DFT results

- Mg₄Ag₁₁Be in #221: DFT-r2SCAN volume 17 Å³/atom
- Ca₃Ga in #63: DFT-r2SCAN volume 34 Å³/atom
- Pr₂CI₂(0001) slab in #164: r2SCAN+rVV10 surface energy 0.1 J/m2
- ScB3C3 in R-3c: DFT-r2SCAN shear modulus 113 GPa, Young's modulus 278 GPa